1. Ti₄CrPd₃ [P4/mmm, tetragonal], (110) slab, film thickness 4.1 Å: PBEsol magnetic moment per atom 0.13 μ_B/atom
2. Ba₂CoN₂, film, in (001) orientation,, approximately 13 Å thick, indexed in the unit cell of the ordered structure: LDA magnetic moment per atom 0.20 μ_B/atom
3. LaIrSbO₆ [P312, trigonal], (112̄0) slab, film thickness 5.3 Å: HSE06 magnetic moment per atom 0.11 μ_B/atom
4. Mn₂Rh₆B [Fm3̄m, cubic], (111) slab, film thickness 8.9 Å: HSE06 magnetic moment per atom 1.15 μ_B/atom
5. PtNi₆ [R3̄m, rhombohedral], (112̄0) slab, film thickness 5.1 Å: PBEsol magnetic moment per atom 0.65 μ_B/atom
6. samarium oxybromide (SmOBr) [P4/nmm, tetragonal]: PBEsol magnetic moment per atom 1.67 μ_B/atom
7. Ce₂SeF₄ [R3̄m, rhombohedral]: SOGGA magnetic moment per atom 0.29 μ_B/atom
8. MgMnSe₂ [P4̄m2, tetragonal]: SCAN+rVV10 magnetic moment per atom 1.25 μ_B/atom
9. Ag₂FeCuAs₂O₈ [P4̄, tetragonal]: LDA magnetic moment per atom 0.32 μ_B/atom
10. Co₃Ni₅ [P2/m, monoclinic]: PBEsol magnetic moment per atom 1.02 μ_B/atom
11. Pd₂NiAu [R3̄m, rhombohedral], (112̄0) slab, film thickness 9.6 Å: HISS (remark: doubtful: the cells may be in different spin or electronic states, so their differences needn't come from the stated change) magnetic moment per atom 0.45 μ_B/atom
12. Mn₃CoSi [P2₁3, cubic], (001) slab, film thickness 6.0 Å: PBEsol (remark: doubtful: the cells may be in different spin or electronic states, so their differences needn't come from the stated change) magnetic moment per atom 1.25 μ_B/atom
13. Cu₂Al₅, film, in (101) orientation,, approximately 8 Å thick, with Co on the outermost Cu sites: r²SCAN magnetic moment per atom 0.14 μ_B/atom
14. Ca2RhF8 [C2/m], (100) surface, 9.0 Å film: HSE06 magnetic moment per atom 0.09 μ_B/atom
15. RuNi [P3m1, trigonal], (112̄0) slab, film thickness 3.9 Å: HSEsol magnetic moment per atom 1.00 μ_B/atom
16. HfRhSi, film, in (100) orientation,, approximately 13 Å thick, with Nb on the outermost Hf sites: MS-PBEl magnetic moment per atom 0.07 μ_B/atom